DFT results

Task: estimate the r²SCAN result for a two-dimensional crystal of GaBi$_{3}$Se$_{3}$Te$_{3}$ (fixed Bi$_{3}$SbSe$_{3}$Te$_{3}$ cell).
Answer: ionization potential 5.8 eV